(110)-oriented Ag$_3$Cu$_2$ surface [I4/mmm], film 5.9 angstroms in thickness by HSE (remark: doubtful) → electronic DOS in a window of about ±0.2 eV centered on the Fermi energy 0.280 states/eV per atom
Hf$_3$ZrS$_6$Se$_2$ [Pm], neutral zirconium on the hafnium site (Zr$_{Hf}$) (site 1 of 3), simulation box of 24 atoms by r²SCAN+D3(BJ) → average outward breathing displacement of the defect's nearest neighbours 0.018 Å, maximum displacement of a host atom from its unrelaxed position 0.023 Å
Mg$_2$Cd$_2$HgTe$_5$ [C2], neutral magnesium vacancy defect (Vac$_{Mg}$), relative to the pure elements, supercell of 30 atoms by MACE-MPA-0 (machine-learned potential) → defect formation enthalpy ΔH$_f$ 2.3 eV
Ba$_3$SrO$_4$ [Amm2] by HSE → average bond length from Sr to its 4 closest atoms 2.448 Å
(110)-oriented BaTiV$_2$O$_8$ surface [C2/m], film 4.7 angstroms in thickness by GGA-PBEsol → mean nearest-neighbour distance 1.801 Å, vertical distance between the film's topmost and bottommost nuclei 3.144 Å, shortest interatomic contact 1.643 Å
Mn3Fe3Ni [R3m], Ru substituting for Fe (next to 6 Fe, 5 Mn and 3 Ni), 1 in 12 by GGA-PBEsol (remark: doubtful) → electronic DOS in a window of about ±0.4 eV centered on the Fermi energy 1.171 states/eV per atom, spin polarization near the Fermi level 12.93 %, total magnetic moment per cell 31.27 μB, highest spin moment of any atom 2.320 μB
(11$\bar{2}$0)-oriented Ba$_2$AuCuAs$_2$ surface [P$\bar{6}$m2], film 6.6 angstroms in thickness by vdW-DF-C09 (remark: doubtful: the gap is so narrow that the bands may be crossed or inverted) → theoretical band-gap energy 0.0 eV
Y8PtGe3Te4 [R-3m], neutral Te vacancy (site 2 of 2), 32-atom cell by BEEF-vdW → electronic DOS in a window of about ±0.4 eV centered on the Fermi energy 0.515 states/eV per atom
SrNiGe$_2$ [P2/m], neutral nickel interstitial (Ni$_{i}$), relative to the pure elements, supercell of 32 atoms by AM05 (remark: doubtful: it includes the strain energy of another functional's geometry) → defect formation enthalpy ΔH$_f$ 0.9 eV
Sn2SiGe [P63mc] by LDA → electronic DOS in a window of about ±0.4 eV centered on the Fermi energy 0.067 states/eV per atom
Mg8N4HF3 [R-3m] by GGA-PBEsol → E$_f$ -1.4 eV atom⁻¹
ScHf2Mn9 [C2/m], neutral Mn-on-Hf antisite, 36-atom cell, from the pure elements by GGA-PBEsol (remark: doubtful: it relaxed to a cell whose proportions differ from the given one's by over 8%) → defect formation enthalpy ΔH$_f$ 1.2 eV